Within LAK, TaOF2 in P4/mmm, no. 123 (remark: doubtful: it includes the strain energy of another functional's geometry) is found to have a formation energy per atom of -3.08 eV per atom. Within r2SCAN meta-GGA, Ti4Ir2Si3Ge in Immm, no. 71 is found to have a formation energy per atom of -0.90 eV per atom.